Calculated properties

Formula; Space group; Case; Functional; Result
mitrofanovite Pt3Te4; -; Au_Pt (next to 6 Te), 1 of 12 replaced; HISS; electronic density of states near the Fermi level (within about 0.4 eV) 0.280 states/eV per atom
In3Al5PAs7; #8; Ge_Al (site 2 of 5), 1 of 15 replaced; r2SCAN meta-GGA; "cell length a 7.132 angstrom; unit cell dimension b 4.119 angstrom; c-axis length 27.03 angstrom; average nearest-neighbor distance at the 4-coordinate dopant site 2.546 angstrom; relative change in volume per atom 0.658 %"